DFT results

Task: estimate the HSE06+D3 result for ZrAs2O6F2 [P-3m1] (+1.2% uniaxial strain along [0001]).
Answer: a-axis lattice constant 5.678 angstrom, lattice parameter c 6.169 angstrom, crystal density 3.617 g/cm3, nearest-neighbor distance averaged over all atoms 1.700 angstrom, d_min(As–first shell) 1.653 angstrom and distance from As to its farthest first-shell neighbor 1.705 angstrom